DFT results

* hexagonal LaCo4B (P6/mmm, no. 191), substitutional strontium on the lanthanum site (Sr_La) (20-fold site), 1/6 substitution: DFT-HSE06 (remark: doubtful: it includes the strain energy of another functional's geometry) ΔE_sub -1.70 eV
* CuAg3Zn2Zr2Se8 (C2): DFT-PBEsol calculated density 5.709 g/cc, average nearest-neighbor distance 2.457 Å, a-axis length 8.298 Å, cell length b 11.34 Å, unit-cell parameter c 8.242 Å, angle between the a and c axes of the conventional cell 92.37 °
* tetragonal BaLaO (P4/nmm, no. 129): GAM density of states N(E) averaged over approximately E_F ± 0.4 eV 1.389 states/eV per atom
* (100) tetragonal TaRuCo2 surface (I4/mmm, no. 139), 5.5 Å thin film: DFT (LDA) theoretical E_g 0.00 eV
* 6H-BaFeO3, neutral interstitial oxygen (O_i), 30-atom host supercell: DFT-r2SCAN density of states N(E) averaged over approximately E_F ± 0.4 eV 0.226 states/eV per atom, spin polarization near E_F -85.83 %, net spin magnetic moment per cell 20 μ_B, highest spin magnetic moment among all atomic sites 3.752 μ_B
* tetragonal Mg7PbS4Se2Te2 (I4mm, no. 107): DFT-HSE06 (remark: doubtful: it includes the strain energy of another functional's geometry) ΔH_f -1.15 eV per atom
* trigonal PtPbAsO6 (P312, no. 149), neutral interstitial oxygen (O_i), 27-atom supercell, referenced to the pure elements: SevenNet-l3i5 (machine-learned potential) formation enthalpy 1.49 eV
* (10-11) rhombohedral Y4Ir2Pd surface (R-3m, no. 166), 8.2 Å thin film: DFT-PBEsol surface energy σ 1.45 J m⁻²
* rhombohedral Zr2Nb3Fe (R-3m, no. 166), substitutional molybdenum on the iron site (Mo_Fe), 1/4 substitution: DFT-PBEsol ΔE_sub 0.18 eV
* Ni3Ti-type TiPd3, substitutional vanadium on the titanium site (site 2 of 2), 1/12 substitution: DFT-PBEsol density of states N(E) averaged over approximately E_F ± 0.4 eV 0.469 states/eV per atom, spin polarization near E_F 23.90 %, net spin magnetic moment per cell 1.826 μ_B, highest spin magnetic moment among all atomic sites 1.497 μ_B
* tetragonal MgTi2Ir2Co2Al (P-4m2, no. 115), substitutional zinc on the aluminum site (Zn_Al), 1/4 substitution: DFT-r2SCAN ΔE_sub 1.48 eV
* monoclinic MgPbSn4Se6 (P2/m, no. 10): HSE12s (remark: doubtful: the k-points may have missed a band edge, or a crossing of bands) theoretical energy gap between occupied and unoccupied states 0.025 eV
* (101) tetragonal Rh5Al surface (P4/mmm, no. 123), 10.6 Å thin film: DFT-PBEsol E_vac − E_F 4.66 eV
* tetragonal AlB4N5 (I-4, no. 82), neutral nitrogen vacancy defect (Vac_N) (3-fold site), 30-atom host supercell: MN15-L net spin magnetic moment per cell 1 μ_B, highest spin magnetic moment among all atomic sites 0.219 μ_B
* (10-10) hexagonal BaSr2Ag6 surface (P6/mmm, no. 191), 7.1 Å thin film: DFT-r2SCAN surface energy σ 0.73 J m⁻²
* trigonal Ta7NbN4 (P3m1, no. 156), neutral niobium vacancy defect (Vac_Nb), 48-atom supercell, referenced to the pure elements: BEEF-vdW (remark: doubtful: it includes the strain energy of another functional's geometry) formation enthalpy 2.54 eV
* tetragonal BeCu2I4 (I-42m, no. 121), neutral interstitial iodine (I_i), 35-atom supercell, referenced to the pure elements: PET-OMat-S+D3(BJ) (machine-learned potential) formation enthalpy 1.63 eV
* Si7Ge3Sn4 (P1), neutral Si vacancy (site 7 of 7), 28-atom cell, from the pure elements: DFT-HSE06 (remark: doubtful: it includes the strain energy of another functional's geometry) formation enthalpy 1.08 eV
* monoclinic GaAlSe3 (C2/m, no. 12), 2D slab, 1L: GAM CBM depth below vacuum 4.15 eV
* orthorhombic ZrMoSi4C6 (Pmm2, no. 25), substitutional hafnium on the zirconium site (Hf_Zr), 1/4 substitution: DFT-HSE06 (remark: doubtful: the cell isn't fully relaxed) density of states N(E) averaged over approximately E_F ± 0.4 eV 0.124 states/eV per atom
* trigonal La2Au6Al (P-3m1, no. 164), neutral interstitial gold (Au_i), 27-atom supercell, referenced to the pure elements: r2SCAN+D3(BJ)-ATM formation enthalpy 0.94 eV
* tetragonal Nb3Ru5B2 (P4/mbm, no. 127), substitutional chlorine on the boron site (Cl_B), 1/8 substitution: DFT-r2SCAN a-axis length 9.429 Å, unit-cell parameter c 3.051 Å, average distance from the dopant site to its 6 nearest neighbors 2.335 Å, lattice volume change on a per-atom basis 2.187 %
* (010) orthorhombic La3Pd3Ge surface (Imm2, no. 44), 10.8 Å thin film: r2SCAN+SOC density of states N(E) averaged over approximately E_F ± 0.2 eV 0.625 states/eV per atom
* tetragonal Nb5Al3 (I4/mcm, no. 140): DFT-HSE06 (remark: doubtful: it includes the strain energy of another functional's geometry) ΔH_f -0.35 eV per atom